Simulation summary

[dielectric-dependent range-separated hybrid r2SCAN] a vacancy of Mo in free-standing monolayer MoSSe (Janus 2H) (remark: such values missed their lab check): (+/0) charge transition level above the VBM = 0.40 eV, (+/0) charge transition level below the CBM = 2.19 eV, ε(+1/0) − E_vac = -5.93 eV, (0/−) charge transition level above the VBM = 1.41 eV, (0/−) charge transition level below the CBM = 1.18 eV, ε(0/-1) − E_vac = -4.93 eV
[DD-r2SCAN] beta-Si3N4, arsenic atom occupying a silicon lattice site, net magnetization 1 μB (q = 0), 0 μB (q = -1), metastable geometry for q = -1 (remark: one charge is never the lowest (negative U)): (0/−) charge transition level above the VBM = 4.09 eV, (0/−) charge transition level below the CBM = 2.86 eV
[HSE06 hybrid DFT] tetragonal GeO2, complex formed by a fluorine atom occupying an oxygen lattice site and a nitrogen atom occupying an oxygen lattice site, energetically preferred configuration in each charge state (remark: not checked against measurements): (+/0) charge transition level above the VBM = 1.69 eV, dε(+1/0)/dP, referenced to the VBM = -1 meV/GPa, shift per unit pressure of the (+1/0) trap depth measured from the conduction band edge, EC − ET = 54 meV/GPa
[HSE06 hybrid DFT] rhombohedral AlF3, arsenic atom occupying a fluorine lattice site (remark: the host's gap may be too narrow): (−/2−) charge transition level above the VBM = 9.20 eV, (−/2−) charge transition level below the CBM = 1.33 eV
[HSE06 hybrid DFT] O at an interstitial site in amorphous In-Ga oxide (In:Ga = 1:1 at. ratio), at a site where it rests at charge 0 as a peroxide ion, with O bonded to Ga at 1.93 Å, and O bonded to Ga at 1.87 Å, Ga at 1.91 Å (remark: a learned potential made the glass; not checked against measurements, and a related check on crystals missed; one site in one model): (0/2−) charge transition level above the VBM = 1.65 eV
[r2SCAN+rVV10 + SOC] substitutional defect Ge_Mo in an unsupported 2H-MoTe2 sheet one monolayer thick (remark: such values missed their lab check): (−/2−) charge transition level above the VBM = 1.25 eV, (−/2−) charge transition level below the CBM = -0.22 eV, ε(-1/-2) − E_vac = -3.69 eV
[HSE06 hybrid DFT] ZrO2 (P42/nmc), interstitial Ag (remark: a lower state may be missing; less sure for a partly filled d or f shell; the host's gap may be too narrow; this method missed its lab check): (4+/3+) charge transition level above the VBM = 0.81 eV, (4+/3+) charge transition level below the CBM = 4.92 eV, (3+/+) charge transition level above the VBM = 1.41 eV, (3+/+) charge transition level below the CBM = 4.32 eV, (+/−) charge transition level above the VBM = 5.10 eV, (+/−) charge transition level below the CBM = 0.64 eV
[DD-RSH-CAM] α-Al2O3 (#167), phosphorus atom occupying an oxygen lattice site (remark: an unsure finite-size correction; the carriers may be the host's own; a charge may not be stable; the host's gap may be too wide; this method missed its lab check): (7+/5+) charge transition level above the VBM = 2.31 eV, (7+/5+) charge transition level below the CBM = 7.67 eV
[HISS] wurtzite GaN, tungsten in an interstitial position, net magnetization 2 μB (q = +2), 1 μB (q = +1), metastable geometry for q = +1 (remark: this method missed its lab check): (2+/+) charge transition level above the VBM = 3.33 eV, (2+/+) charge transition level below the CBM = 0.73 eV
[HSE06 hybrid DFT] 2H-AlN, complex formed by a carbon atom occupying a nitrogen lattice site and a silicon atom occupying an aluminum lattice site, energetically preferred configuration in each charge state (remark: not checked against measurements): (+/0) charge transition level above the VBM = 0.94 eV, dε(+1/0)/dP, referenced to the VBM = -2 meV/GPa, shift per unit pressure of the (+1/0) trap depth measured from the conduction band edge, EC − ET = 46 meV/GPa
[r2SCAN+rVV10] H adatom on a freestanding 2H-MoS2 monolayer (remark: such values missed their lab check): (+/0) charge transition level above the VBM = 1.03 eV, (+/0) charge transition level below the CBM = 0.74 eV, ε(+1/0) − E_vac = -5.13 eV, (0/−) charge transition level above the VBM = 1.83 eV, (0/−) charge transition level below the CBM = -0.06 eV, ε(0/-1) − E_vac = -4.33 eV
[HSE06 hybrid DFT] ZnInGaO4 (R3m), B on O's site, on the 3a site with 3 Ga neighbours at a mean 1.91 Å (remark: a lower state may be missing; an unsure finite-size correction; the host's gap may be too narrow): (5+/3+) charge transition level above the VBM = 1.31 eV, (5+/3+) charge transition level below the CBM = 1.72 eV